DFT results

Formula & Space group & Theory & Result \\
\hline
orthorhombic intermetallic CaLaGa$_{2}$ & Amm2 & DFT (r2SCAN) & electrons per atom (filled shells, Ga 4p) 2.5; band centre from the Fermi level (filled shells, Ga 4p) -1.47 eV \\
triclinic Cd$_{2}$Mn(PO$_{4}$)$_{2}$ & P-1 & r2SCAN+U & nearest neighbours (P–O) 1.54 Å; nearest neighbours (Mn–O) 2.11 Å; nearest neighbours (Cd–O) 2.21 Å \\